Calculated properties

Crystal  Symmetry  Case  Method  Remark  Result
CF₃I on unpassivated, bare Cu(111)  -  coverage 1.14 per nm², intact  rev-vdW-DF2  the same calculation in r2SCAN+rVV10 missed its lab check  adsorption energy E_ads (negative = exothermic) -0.55 eV
polar orthorhombic Hf₀.₅Zr₀.₅O₂ with Te substituting for 6.25% of the cations  -  stress-free, one quasi-random Hf15Zr15Te2O64 cell, single domain, axis 1 the long one and 3 along the polarization as counted from fluorite  DFT (r2SCAN)  not checked against measurements  33 component of the piezoelectric stress tensor e -0.98 C/m2; 31 component of the piezoelectric stress tensor e -1.84 C/m2; 32 component of the piezoelectric stress tensor e -1.33 C/m2; 15 component of the piezoelectric stress tensor e -0.32 C/m2; 24 component of the piezoelectric stress tensor e 0.66 C/m2
Mo(cyclo[CCHCHCHCH])(CH₂CHCH₂)(CO)₂* on the Mo(110) surface  -  -  RPBE//rev-vdW-DF2  the same calculation in rev-vdW-DF2 missed its lab check  formation energy referenced to solid Mo and gas-phase CH₄, H₂O and H₂ 11.37 eV
cubic AlN  #216  shifted (110) antiphase boundary, after sliding sideways from the ideal structure, repeated every 30 Å  HSE06 on r²SCAN geometries  not checked against measurements; a shift away from the gap comes only from the repetition  theoretical BGN 0.109 eV; valence-band offset relative to the perfect crystal (positive when the edge is higher) 0.184 eV; CBM shift relative to the perfect crystal 0.075 eV